Within DFT-LDA, triclinic C32H26N2O4 (space group P-1, No. 2) is found to have a calculated band gap of 0.80 eV. Within GGA-PBEsol, FrMnP (space group P4/nmm) is found to have an energy of formation of -0.39 eV per atom.